DFT (PBEsol) gives LiVO2 in R-3m (-3% uniaxial strain along [0001]) a calculated band gap of 0.0 eV.

rSCAN gives a sheet of SnO2 (+1% uniaxial strain in its plane, at right angles to a shortest lattice vector) a calculated band gap of 3.3 eV.

DFT (PBEsol) gives Pb3SnO in Pm-3m, No. 221 a calculated band gap of 0.0 eV.

HSE06@PBE gives CdPbS2 in P-4m2, No. 115 a calculated band gap of 1.7 eV.